According to r2SCAN with HSE06 band edges, a crystalline HfYC$_2$/a-ZrO$_2$ gate stack (remark: a learned potential made the glass; doubtful) has a Schottky barrier height for holes of 4.411 eV. At the r2SCAN+rVV10 with HSE06 band edges level, a BaMg$_2$As$_2$ (0001)/hexagonal gallium nitride (11$\bar{2}$0) heterostructure shows a valence band offset (BaMg$_2$As$_2$ relative to GaN) of 0.82 eV and a conduction band offset (BaMg$_2$As$_2$ relative to GaN) of -0.80 eV. At the DFT-r2SCAN level, NiY on amorphous Al2O3 (remark: a learned potential made the glass) shows a vacuum work function of the electrode cleaved from the insulator of 2.910 eV and a W$_{sep}$ (unrelaxed) of 2.709 J/m². At the r2SCAN+rVV10 with HSE06 band edges level, platinum (001) on baddeleyite-type zirconia (001) shows a Schottky barrier height for electrons of 1.94 eV. At the r2SCAN with HSE06 band edges level, the hafnium digermanide/InAlAs$_2$ (110) metal-semiconductor junction (remark: this method failed a lab check: a barrier's change between two contacts on one III–V crystal; this method failed a lab check: a barrier's change between two nitrides or other such compounds on Si or Ge) shows a Schottky barrier height for electrons of 0.31 eV and a Schottky barrier height for holes of 1.05 eV. According to r2SCAN+rVV10, silver (111) on barium fluoride (110) (remark: this method failed a lab check: a work of adhesion's change between two substrates) has an ideal work of separation of 0.36 J/m², a work of adhesion (lesser of the work of separation and twice the metal surface energy) of 0.36 J/m² and a contact angle (CA) of 135 deg. According to r2SCAN with HSE06 band edges, the ScCu$_2$Ga/H-terminated diamond (111) metal-semiconductor junction (remark: this method failed its lab check) has a Schottky barrier height for electrons of 4.82 eV and a Schottky barrier height for holes of 0.47 eV. At the r2SCAN+rVV10 with HSE06 band edges level, Fm-3m PbF2(110) on I-43m Li3NbO4(110) shows a valence band offset (PbF$_2$ relative to Li$_3$NbO$_4$) of -0.38 eV. According to HSE06+SOC, a MgS$_{1-x}$Te$_x$ (x = 0.4375)/Hg$_{0.1875}$Cd$_{0.0625}$Mg$_{0.75}$Se heterostructure, (001) orientation, at the in-plane lattice constant of InP has a conduction band offset (Hg$_{0.1875}$Cd$_{0.0625}$Mg$_{0.75}$Se relative to MgS$_{0.5625}$Te$_{0.4375}$) of -1.028 eV, a valence band offset (MgS$_{0.5625}$Te$_{0.4375}$ relative to Hg$_{0.1875}$Cd$_{0.0625}$Mg$_{0.75}$Se) of 0.583 eV, a calculated energy gap of MgS$_{0.5625}$Te$_{0.4375}$ of 2.755 eV and a calculated energy gap of Hg$_{0.1875}$Cd$_{0.0625}$Mg$_{0.75}$Se of 2.310 eV. According to HSE06+SOC, a Si$_{1-x}$Ge$_x$ (x = 0.375)/silicon heterostructure, (110) orientation, at the in-plane lattice constant of Ge has a conduction band offset (Si relative to Si$_{0.625}$Ge$_{0.375}$) of -0.221 eV, a valence band offset (Si$_{0.625}$Ge$_{0.375}$ relative to Si) of 0.198 eV, a calculated energy gap of Si$_{0.625}$Ge$_{0.375}$ of 0.867 eV and a calculated energy gap of Si of 0.845 eV. According to r2SCAN+rVV10, Pm-3m TmMg(100) on I-42d ZnSiAs2(100) (remark: this method failed a lab check: work of separation) has an ideal work of separation of 2.77 J/m². According to r2SCAN+rVV10, R-3c GaF3(10-14) on I-42d SiO2(100) has a shortest nearest-neighbour distance across the interface of 1.62 angstrom.